Calculated properties

Compound  Space group  System  Method  Remark  Result
titanium disilicide  No. 70  suspended (111)-oriented film, 0.87 nm in thickness,, with a the shortest axis and c the longest, 14 atomic layers, both faces Si-terminated and cut 0.28 Å above the next Si layer, 300 K, current along [1-10], by projection on atomic spheres  r²SCAN  partly reconstructed from the ideal cut  fraction of the ballistic conductance carried by layer 1 from the top (Si) 3.1 %; fraction of the ballistic conductance carried by layer 2 from the top (Si) 4.1 %; fraction of the ballistic conductance carried by layer 3 from the top (Si) 3.3 %; fraction of the ballistic conductance carried by layer 4 from the top (Ti) 17.8 %; fraction of the ballistic conductance carried by layer 5 from the top (Ti) 18.0 %; fraction of the ballistic conductance carried by layer 6 from the top (Si) 1.8 %
gas-phase SiH2Cl2 oxidative addition at the iridium center of [Ir(acac)(CO)] affording [Ir(SiH2Cl)(acac)Cl(CO)]  -  acac: acetylacetonate  ωB97X-D3(BJ)  -  Hirshfeld atomic charge on iridium in reactant 1 0.11 e; bond distance d(Si–Cl) (reactant 2, reacting bond) 2.04 Å; Mayer bond order of the second reactant's reacting silicon–chlorine bond 1.18; Hirshfeld charge on Si in the second reactant 0.35 e
wurtzite AlN containing 25 at.% chromium relative to total cations  -  stress-free, one quasi-random Al36Cr12N48 cell, single domain  HSE06  the same calculation in r2SCAN+rVV10 missed its lab check; uncertain, as one strain is very soft  piezo coefficient d33 16.0 pm/V; piezo coefficient d31 -5.8 pm/V; piezo coefficient d15 -0.2 pm/V
otherwise H-terminated Si(001)-(2×1)  -  reaction CH3* + H* → CH4(g) (recombinative desorption) at neighbouring atoms of two dimers in one row (Si-CH3 and Ge-H), 2.36 nm² cell  RPBE//r2SCAN+rVV10  not checked against measurements; a state with two lone dangling bonds may have a lower, spin-polarized form  reaction energy with products at infinite separation 1.35 eV; surface reaction energy excluding product desorption 1.42 eV; desorption energy of the gas-phase product -0.07 eV
reaction Co(acac)2(g) + 2/3 Si3H8(g) → CoSi2(s) + 2 CH3CCH(g) + 2 HCHO(g) + 2 CO(g) + 11/3 H2(g)  -  acac: acetylacetonate  rev-vdW-DF2  this method missed its lab check, putting depositions too far uphill  ΔE_rxn (electronic) 6.56 eV; reaction free energy at 200 °C with each gas at 1 bar 0.27 eV; reaction free energy at 300 °C with each gas at 1 bar -0.87 eV; reaction free energy at 400 °C with each gas at 1 bar -2.00 eV
N2H4 adsorbed on fluorinated monoclinic HfO2(001), with 7.6 bridging F per nm²  -  coverage 0.95 per nm², intact  r2SCAN+rVV10  one of several forms of this termination; the surface is metastable, as it has a lower form  deformation energy of the surface 0.50 eV; adsorbate distortion energy 0.05 eV; E_int between the deformed adsorbate and surface -2.73 eV; non-local dispersion part of the adsorption energy -0.29 eV; change in zero-point vibrational energy on adsorption 0.15 eV; highest harmonic ν̃ of the adsorbate 3492 cm-1
W(110) with 3.5 F/nm² on the terrace  -  etch step *WF + *F → WF2(g) (the W is an adatom, and takes F from the terrace), 1.13 nm² cell  transition-state theory on r2SCAN+rVV10  not checked against measurements; the products lie above the transition state  base-10 logarithm of the rate constant over the barrier, in s⁻¹, at 25 °C 0.9; base-10 logarithm of the rate constant over the barrier, in s⁻¹, at 250 °C 6.0; base-10 logarithm of the rate constant over the barrier, in s⁻¹, at 600 °C 8.7
model SiOCH: methylated a-SiO2, 2.8 Si-CH3 nm⁻², 1.4 OH nm⁻²  -  reaction O-H* + Ru(C6H6)(chd) → O-Ru(C6H6)(chd·H)* (Ru(C6H6)(chd) = (benzene)(1,3-cyclohexadiene)ruthenium) at a full inhibitor layer of bis(dimethylamino)dimethylsilane (bound by SiMe2(NMe2)2 + H* → SiC4H12N* + C2H7N; 0.7 per nm²), 1.45 nm² cell, gas at 10 Pa  transition-state theory on HSE06-D3(BJ)//r2SCAN+rVV10  not checked against measurements; a spectator ligand has slipped on or left its metal; one patch of a glass that a learned potential made; the slab may have a lower form; with estimated vibrations  Arrhenius activation energy of the reaction from the adsorbed state at 250 °C 2.26 eV; log10 of the rate constant from the adsorbed state in s⁻¹ at 250 °C -10.2; log10 of the back-reaction rate constant in s⁻¹ at 250 °C -1.9; log10 of the reactive sticking coefficient at 250 °C -21.8
first transition state in the aqueous oxidation of the Si-Si bond of SiH2(OH)-SiH2CH3 (a cluster model of carbon-doped silicon) by H2O2  -  3 further explicit waters, etchant at 1 mol/L, multistep oxidation; at this point: Si-O forms and 2 H transfers  ωB97M-V/SMD//B3LYP-D4  -  Wiberg bond index of the Si–Si bond to the leaving group 0.90; IAO net charge q(Si) of the central atom 0.90 e; partial charge on the leaving silicon from intrinsic atomic orbital analysis 0.55 e; forming-bond Si–O Wiberg index 0.38
pristine Ir(111)  -  C atom (bonded to H, 2 C and Mg; one of 4 alike) of intact adsorbed MgCp2, coverage 0.98 per nm²  r2SCAN ΔSCF on r2SCAN+rVV10 geometries  not checked against measurements; partly dissociated, with a bond stretched by over 18%; a charge-transfer final state, so the main line may lie higher  core-level C 1s binding-energy shift (relative to C bonded to H, 2 C and Mg in gaseous MgCp2, after adding the adsorbate-free surface's work function) -0.16 eV; final-state (screening) part of the C 1s shift (relative to C bonded to H, 2 C and Mg in gaseous MgCp2, after adding the adsorbate-free surface's work function) -2.18 eV
the gas-phase reaction Fe(hfac)2 + H2O → Fe(OH)(hfac) + Hhfac  -  hfac: hexafluoroacetylacetonato  r2SCAN-D4//PBE0-D3(BJ)  not checked against measurements  enthalpy of reaction at 298 K 124.7 kJ/mol
van der Waals stack of 4 MoSe2 monolayers arranged as AbA/BcB/CbC/BcB  -  sites lettered from the bottom, anions in capitals  rev-vdW-DF2 with spin-orbit coupling  not checked against measurements  valence-band maximum (VBM) at Γ vs. vacuum above the slab -5.236 eV; layer 1 character of the valence-band maximum (bottom layer = 1) 9 %; layer 2 character of the valence-band maximum (bottom layer = 1) 40 %; layer 3 character of the valence-band maximum (bottom layer = 1) 41 %; layer 4 character of the valence-band maximum (bottom layer = 1) 10 %; energy of the conduction band bottom at 0.56 of the Γ-to-K line with the top-side vacuum level set to zero -4.315 eV